First-principles data

At the r²SCAN+rVV10 level, K2IrBr2Cl4 (#139) shows a Js of 0.049 T and an electron spin polarisation at εF of -99 %.
At the r²SCAN+U shifted to the HSE06 gap level, BaMnV2O8 (#12) shows a direct absorption onset at α = 1 μm⁻¹ of 3.65 eV, a calculated onset energy in excess of the band gap Eg of 0.27 eV, a direct absorption onset at α = 10 μm⁻¹ of 3.93 eV, an α_direct at λ = 589 nm of 0.00 per μm and an ideal solar cell efficiency η (thickness L = 0.5 μm, direct absorption) of 0.8 %.